Calculated properties

compound & space group & system & method & remark & result \\
\hline
TaNbWMo & F-43m & +2.25% uniaxial strain along [001] & LDA & - & density of states within about 0.2 eV of the Fermi level 0.575 states/eV per atom; mean Fermi velocity 8.103 10⁵ m/s; energy relative to the unstrained cell 6.988 meV/atom; uniaxial stress, positive in tension 6.487 GPa \\
tetragonal Cu$_{2}$LuMg & P4/mmm & - & MACE-MPA-0 (machine-learned potential) & without LO-TO splitting & highest zone-center phonon 230 cm-1 \\
trigonal Al$_{2}$Fe$_{3}$Si & P$\bar{3}$m1 & under biaxial strain of +2% in the (0001) plane & PBEsol & - & strain normal to the (0001) plane -0.927 % \\
trigonal Se$_{8}$Sn$_{3}$Ta & P$\bar{3}$m1 & same cell size and shape as TaSn$_{3}$S$_{8}$ & LDA & - & density of states within about 0.4 eV of the Fermi level 0.207 states/eV per atom \\